Calculated properties

[DFT (r2SCAN)] Mn on the Ni site at the Σ3 (111)[11̄0] symmetric tilt grain boundary of CsCl-type NiAl, 1.76 at/nm² of solute: closest Mn-Al approach = 2.55 Å, closest Mn-Ni approach = 2.68 Å, Bader-analysis charge state of the manganese solute (negative = electrons gained) = -0.28 e, extra boundary-normal displacement of the grains compared with the clean boundary (positive = expansion) = 0.03 Å, μ(Mn solute) = 3.20 Bohr magnetons